DFT results

Formula; Symmetry; System; Method; Result; experiment
RuZrS4; Cmmm; at 2.5 GPa; PBE; density of states within about 0.2 eV of the Fermi energy 0.592 states/eV per atom; -
SrAgMnAs2; I-4m2; -; PBEsol; "density of states within about 0.2 eV of the Fermi energy 0.283 states/eV per atom; spin polarisation in the vicinity of the Fermi level 51.76 %; largest atomic spin magnetic moment 3.559 μB"; -
TaN; P63/mmc; -; PBE; "density of states within about 0.2 eV of the Fermi energy 0.169 states/eV per atom; isotropic shear modulus μ (Hill approximation) 215.3 GPa; E_VRH 532.6 GPa; C11 639.0 GPa; C12 222.1 GPa; C13 170.5 GPa"; TaN (hexagonal): Young's modulus = 590 GPa
HgRuP2; R3m; -; LAK; "density of states within about 0.2 eV of the Fermi energy 0.777 states/eV per atom; average electron speed at the Fermi level 3.755 10⁵ m/s"; -